{"compound": "NiPS3", "space_group": "C2/m, no. 12", "system": "ε_biax = +0.75% in the (001) plane", "method": "DFT-LDA", "net spin moment [Bohr magnetons per atom]": 0.0}
{"compound": "CrFe3O6", "space_group": "R3", "method": "PBE+U", "net spin moment [Bohr magnetons per atom]": 0.8}
{"compound": "Fe2Co3Ni3", "space_group": "Pmmm, no. 47", "system": "ε_biax = +3% in the (001) plane", "method": "DFT (PBEsol)", "net spin moment [Bohr magnetons per atom]": 1.5}
{"compound": "MnFePd3Co3", "space_group": "P2/m", "system": "+3% biaxial strain in the (010) plane", "method": "DFT (PBEsol)", "net spin moment [Bohr magnetons per atom]": 1.6}
{"compound": "La8CoNi3O17", "space_group": "C2, no. 5", "method": "r2SCAN meta-GGA", "net spin moment [Bohr magnetons per atom]": 0.2}
{"compound": "LiNiMnO4", "space_group": "Imma, no. 74", "method": "PBE+U", "net spin moment [Bohr magnetons per atom]": 0.6}
{"compound": "TiVO4", "space_group": "I-4m2, no. 119", "system": "initial space group Imm2", "method": "vdW-DF-C09", "net spin moment [Bohr magnetons per atom]": 0.1}
{"compound": "bcc Fe", "expt.": "saturation moment per atom = 2.2 μB (bulk)", "method": "rSCAN", "net spin moment [Bohr magnetons per atom]": 2.6}